DFT results

At the transition-state theory on RPBE level, a single Ti adatom at a type-A step edge (square microfacet) of Co(0001) (remark: the same calculation in r2SCAN+rVV10 missed its lab check on barriers; only a scale, as the barrier is under 3 kT) shows a terrace site-to-site jump frequency per path at 400 °C of 1.7e+11 s⁻¹.
According to DFT (PBEsol), a (001) superlattice of perovskite SrTiO3 and LaScO3 (1 and 1 cation planes in turn, stress-free, space group Pc, pseudocubic axes a ≤ b) (remark: the same calculation in PBEsol on the r2SCAN+rVV10 structure missed its lab check) has an ion-clamped dielectric constant in the a direction of 5.34, a high-frequency dielectric constant along b of 5.34 and an optical permittivity ε_∞ along c of 5.36.
According to DFT (LDA), an antiparallel bilayer of MoGe2N4 in AbBcBbA CbBaBbC stacking (sites lettered from the bottom, anions in capitals) (remark: not checked against measurements) has an E_v vs. top-surface vacuum level of -5.627 eV and a CBM energy referenced to the top-surface vacuum level of -4.705 eV.
According to RPBE//r2SCAN+rVV10, the reaction La(acnac)3* → La vacancy + La(acnac)3(g) (acnac = 4-iminopent-2-en-2-olate) at a top La atom (originally bonded to 8 Cl) on LaCl3(10-10) (1.96 nm² cell) (remark: not checked against measurements; a state may be metastable) has an energy cost of releasing the etch product from the surface into the gas phase of 0.41 eV.
According to RPBE//rev-vdW-DF2, the reaction Ni(tmeda)Cl* + AlH(CH3)2Cl* → Ni(tmeda)(CH3)Cl* + AlH(CH3)Cl* on Al-terminated Ni2Al3(10-11) (tmeda: tetramethylethylenediamine) (remark: this method puts whole depositions too far uphill; a bond is so stretched that an adsorbate may be little more than its pieces) has a reaction energy at infinite separation of the adsorbed species of 0.49 eV.
According to r2SCAN on HSE06 geometries, the C_N-V_N associate in cubic BN (charge -1, spin 1/2, about Cs symmetry, nucleus: N with 4 B at 1.53 to 1.58 Å, 4.01 Å from the atom with the most spin, mean of 2 alike) has an e²Qq/h (¹⁴N) of 0.35 MHz and a spin-up minus spin-down electron count in the atom's Voronoi cell of 0.019 electrons.
According to rev-vdW-DF2, Ni(CH2CHCH2)(CH2CHCH)(ads) on NiAl(100) with Al termination has a smallest bond length between Ni of the adsorbate and Al of the surface of 2.31 angstrom, a shortest Ni_ads–Ni_surf distance of 2.70 angstrom, a smallest bond length between C of the adsorbate and Al of the surface of 1.99 angstrom, a longest C-C bond length in the adsorbate of 1.55 angstrom and a longest Ni-C bond length in the adsorbate of 2.29 angstrom.
At the DFT (r2SCAN) level, an O atom (bonded to 3 Ga; 2.97 Å from the defect) at an O vacancy (charge 0; the missing O was bonded to 3 Ga; nearest metals Ga at 1.5 Å, Ga at 1.6 Å, Ga at 2.1 Å, Ga at 3.3 Å and Ga at 3.4 Å) in In-Ga-O in the amorphous phase (In:Ga at. ratio 1:5) (remark: such values missed their lab check; a learned potential made the glass) shows a ¹⁷O C_Q of 5.52 MHz and an EFG asymmetry parameter η of 0.20.
According to DD-r2SCAN, the Al_In-Mo_In associate in bixbyite In2O3 (#206) (in its lowest form at each charge) (remark: not checked against measurements) has a (2+/+) thermodynamic transition level above the valence band edge of 2.69 eV, a pressure coefficient of the (+2/+1) transition level relative to the valence band maximum of -19 meV/GPa and a pressure derivative of the (+2/+1) level depth below the conduction-band minimum of 55 meV/GPa.
According to rev-vdW-DF2, MoO2(acac)2 adsorbed on Mo(110) precovered with 4.6 NH per nm² (1.75 nm² cell, acac: acetylacetonate) (remark: this method missed its lab check on clean surfaces; an adsorbed state may be short-lived) has an E_ads − E_ads(clean surface), positive if weaker of 0.50 eV.
At the optB88-vdW//rev-vdW-DF2 level, CH3OH* → CH3O* + H* on Rh(111) precovered with 11.9 O/nm² (1.01 nm² cell) (remark: not checked against measurements) shows a reaction energy at infinite separation of the adsorbed species of 1.22 eV.
According to DFT (PBEsol), anion-doped polar o-HfO2 with 3.12% of the anion sites occupied by N and 1.56% of the O sites vacant as charge compensation ((001) film at 0% biaxial strain, Hf32O61N2 cell, single domain, axis 1 the long one and 3 along the polarization as counted from fluorite) (remark: not checked against measurements) has an elastic stiffness constant C44 of 86 GPa, an elastic stiffness constant C55 of 88 GPa and an elastic stiffness constant C66 of 123 GPa.